Calculations on the gas-phase reaction cyclo[C(CH(CH3)2)CH2CH2CH(CH3)CH2CH] → cyclo[C(CH(CH3)2)CHCH2CH(CH3)CHCH] + H2 with PBE0-D3(BJ) yield a magnitude of the imaginary vibrational wavenumber at the saddle point of 1011 1/cm, a shortest C-H distance in the transition state (breaking bond) of 1.635 Å, a longest C-H distance in the transition state (breaking bond) of 1.645 Å and a length of the forming H-H bond at the TS of 0.903 angstrom.
With PBE0-D3(BJ), we obtain for the gas-phase reaction TaF4(NHMe) → TaHF4 + HN=CH2 a modulus of the imaginary harmonic frequency of the transition structure of 308 1/cm, a R_TS(C-H) for bond breaking of 1.984 angstrom, a R_TS(Ta-N) for bond breaking of 2.262 angstrom and a TS Ta-H bond distance (bond being made) of 1.844 angstrom.
Calculations on the gas-phase reaction SiH3(iPr) → SiH4 + propene with PBE0-D3(BJ) yield a modulus of the imaginary harmonic frequency of the transition structure of 1095 1/cm, a R_TS(C-H) for bond breaking of 1.584 angstrom, a R_TS(Si-C) for bond breaking of 2.205 angstrom and a TS Si-H bond distance (bond being made) of 1.610 angstrom.
With PBE0-D3(BJ), we obtain for the gas-phase reaction SiH2Br2 → SiBr2 + H2 a modulus of the imaginary harmonic frequency of the transition structure of 1386 1/cm, a shortest Si-H distance in the transition state (breaking bond) of 1.504 Å, a longest Si-H distance in the transition state (breaking bond) of 1.679 Å and a transition-state H-H bond length (bond being formed) of 1.199 angstrom.
With ωB97M-V, we obtain for the gas-phase reaction SbH2Cl → SbH + HCl (remark: the program warned about an electronic state) a modulus of the imaginary harmonic frequency of the transition structure of 330 1/cm, a R_TS(Sb-H) for bond breaking of 2.109 angstrom, a R_TS(Sb-Cl) for bond breaking of 2.709 angstrom and a TS Cl-H bond distance (bond being made) of 1.392 angstrom.
With PBE0-D3(BJ), we obtain for the gas-phase reaction Ti(NEt2)4 → Ti(NHEt)(NEt2)3 + C2H4 a modulus of the imaginary harmonic frequency of the transition structure of 956 1/cm, a R_TS(C-H) for bond breaking of 1.709 angstrom, a R_TS(N-C) for bond breaking of 1.540 angstrom and a TS N-H bond distance (bond being made) of 1.150 angstrom.
Calculations on the gas-phase reaction Ag(NEt2) → AgH + EtN=CHMe with PBE0-D3(BJ) yield a modulus of the imaginary harmonic frequency of the transition structure of 1033 1/cm, a R_TS(C-H) for bond breaking of 1.474 angstrom, a R_TS(Ag-N) for bond breaking of 2.349 angstrom and a TS Ag-H bond distance (bond being made) of 1.855 angstrom.
With ωB97M-V, we obtain for the gas-phase reaction VBr4 + NH3 → VBr3(NH2) + HBr a modulus of the imaginary harmonic frequency of the transition structure of 500 1/cm, a R_TS(N-H) for bond breaking of 1.207 angstrom, a R_TS(V-Br) for bond breaking of 3.602 angstrom, a TS Br-H bond distance (bond being made) of 1.766 angstrom and a TS V-N bond distance (bond being made) of 1.934 angstrom.
Calculations on the gas-phase reaction PtMe2(cod) + H2O → PtMe(OH)(cod) + CH4 (cod: 1,5-cyclooctadiene) with PBE0-D3(BJ) yield a modulus of the imaginary harmonic frequency of the transition structure of 1320 1/cm, a R_TS(O-H) for bond breaking of 1.276 angstrom, a R_TS(Pt-C) for bond breaking of 2.399 angstrom, a TS C-H bond distance (bond being made) of 1.363 angstrom and a TS Pt-O bond distance (bond being made) of 2.265 angstrom.
With PBE0-D3(BJ), we obtain for the gas-phase reaction SeH(vinyl) → SeH2 + C2H2 a modulus of the imaginary harmonic frequency of the transition structure of 1811 1/cm, a R_TS(C-H) for bond breaking of 1.292 angstrom, a R_TS(Se-C) for bond breaking of 2.794 angstrom and a TS Se-H bond distance (bond being made) of 1.891 angstrom.
Calculations on the gas-phase reaction Cu(NMe2) → CuH + MeN=CH2 with PBE0-D3(BJ) yield a modulus of the imaginary harmonic frequency of the transition structure of 989 1/cm, a R_TS(C-H) for bond breaking of 1.488 angstrom, a R_TS(Cu-N) for bond breaking of 1.975 angstrom and a TS Cu-H bond distance (bond being made) of 1.641 angstrom.
With PBE0-D3(BJ), we obtain for the gas-phase reaction PH2(NiPr2) → PH2(NHiPr) + propene a modulus of the imaginary harmonic frequency of the transition structure of 1227 1/cm, a R_TS(C-H) for bond breaking of 1.656 angstrom, a R_TS(N-C) for bond breaking of 1.701 angstrom and a TS N-H bond distance (bond being made) of 1.153 angstrom.
With PBE0-D3(BJ), we obtain for the gas-phase reaction HfCl4 + HF → HfFCl3 + HCl a modulus of the imaginary harmonic frequency of the transition structure of 442 1/cm, a R_TS(F-H) for bond breaking of 1.198 angstrom, a R_TS(Hf-Cl) for bond breaking of 2.637 angstrom, a TS Cl-H bond distance (bond being made) of 1.503 angstrom and a TS Hf-F bond distance (bond being made) of 2.079 angstrom.
Calculations on the gas-phase reaction AsH2(NEtMe) → AsH2(NHMe) + C2H4 with PBE0-D3(BJ) yield a modulus of the imaginary harmonic frequency of the transition structure of 1116 1/cm, a R_TS(C-H) for bond breaking of 1.720 angstrom, a R_TS(N-C) for bond breaking of 1.556 angstrom and a TS N-H bond distance (bond being made) of 1.145 angstrom.
Calculations on the gas-phase reaction GeCl3(StBu) → GeCl3(SH) + Me2C=CH2 with PBE0-D3(BJ) yield a modulus of the imaginary harmonic frequency of the transition structure of 578 1/cm, a R_TS(C-H) for bond breaking of 1.167 angstrom, a R_TS(S-C) for bond breaking of 3.083 angstrom and a TS S-H bond distance (bond being made) of 2.145 angstrom.
With PBE0-D3(BJ), we obtain for the gas-phase reaction SiMe3(NC4H8) + NH3 → SiMe3(NH2) + pyrrolidine (NC4H8: pyrrolidino) a modulus of the imaginary harmonic frequency of the transition structure of 897 1/cm, a R_TS(N-H) for bond breaking of 1.394 angstrom, a R_TS(Si-N) for bond breaking of 1.908 angstrom, a TS N-H bond distance (bond being made) of 1.180 angstrom and a TS Si-N bond distance (bond being made) of 2.123 angstrom.
With PBE0-D3(BJ), we obtain for the gas-phase reaction Si(NHtBu)(NMe2)3 → Si(NH2)(NMe2)3 + Me2C=CH2 a modulus of the imaginary harmonic frequency of the transition structure of 950 1/cm, a R_TS(C-H) for bond breaking of 1.720 angstrom, a R_TS(N-C) for bond breaking of 1.639 angstrom and a TS N-H bond distance (bond being made) of 1.123 angstrom.
Calculations on the gas-phase reaction SiMe3(NC4H8) + H2O → SiMe3(OH) + pyrrolidine (NC4H8: pyrrolidino) with PBE0-D3(BJ) yield a modulus of the imaginary harmonic frequency of the transition structure of 526 1/cm, a R_TS(O-H) for bond breaking of 1.354 angstrom, a R_TS(Si-N) for bond breaking of 1.884 angstrom, a TS N-H bond distance (bond being made) of 1.144 angstrom and a TS Si-O bond distance (bond being made) of 2.194 angstrom.
Calculations on the gas-phase reaction BMe2(OtBu) → BMe2(OH) + Me2C=CH2 with PBE0-D3(BJ) yield a modulus of the imaginary harmonic frequency of the transition structure of 1265 1/cm, a R_TS(C-H) for bond breaking of 1.262 angstrom, a R_TS(O-C) for bond breaking of 2.177 angstrom and a TS O-H bond distance (bond being made) of 1.393 angstrom.
With PBE0-D3(BJ), we obtain for the gas-phase reaction Si(OiPr)4 + H2O → Si(OH)(OiPr)3 + iPrOH a modulus of the imaginary harmonic frequency of the transition structure of 847 1/cm, a R_TS(O-H) for bond breaking of 1.303 angstrom, a R_TS(Si-O) for bond breaking of 1.805 angstrom, a TS O-H bond distance (bond being made) of 1.118 angstrom and a TS Si-O bond distance (bond being made) of 1.888 angstrom.
With PBE0-D3(BJ), we obtain for the gas-phase reaction TiCl3(NEt2) → TiCl3(NHEt) + C2H4 a modulus of the imaginary harmonic frequency of the transition structure of 1567 1/cm, a R_TS(C-H) for bond breaking of 1.276 angstrom, a R_TS(N-C) for bond breaking of 2.298 angstrom and a TS N-H bond distance (bond being made) of 1.554 angstrom.
With PBE0-D3(BJ), we obtain for the gas-phase reaction TaI5 + HF → TaFI4 + HI a modulus of the imaginary harmonic frequency of the transition structure of 771 1/cm, a R_TS(F-H) for bond breaking of 1.248 angstrom, a R_TS(Ta-I) for bond breaking of 3.088 angstrom, a TS I-H bond distance (bond being made) of 1.817 angstrom and a TS Ta-F bond distance (bond being made) of 2.059 angstrom.
With PBE0-D3(BJ), we obtain for the gas-phase reaction Al(iPr-amd)I2 → Al(CH3)I2 + CH3CH(CH3)NCNCH(CH3)CH3 (iPr-amd: N,N'-diisopropylacetamidinate) (remark: a bond opens before this saddle, over an unknown barrier) a magnitude of the imaginary vibrational wavenumber at the saddle point of 432 1/cm, a carbon–carbon distance in the transition structure (bond being broken) of 2.06 angstrom, a r(Al···N) of the scissile bond in the transition structure of 1.833 angstrom and an Al···C distance in the TS geometry (bond making) of 2.082 angstrom.
With PBE0-D3(BJ), we obtain for the gas-phase reaction InH2(OEt) → InH3 + MeCHO a modulus of the imaginary harmonic frequency of the transition structure of 593 1/cm, a R_TS(C-H) for bond breaking of 1.768 angstrom, a R_TS(In-O) for bond breaking of 2.266 angstrom and a TS In-H bond distance (bond being made) of 1.849 angstrom.